DFT results

compound; space group; functional; result
ZrAuCuIn; F-43m; DFT-HSE06; "elastic constant C44 68.27 GPa; Poisson's ratio (Hill average) 0.359"
NbMo4Pt2Rh intermetallic; #115; DFT-HSE06; theoretical band gap 0.00 eV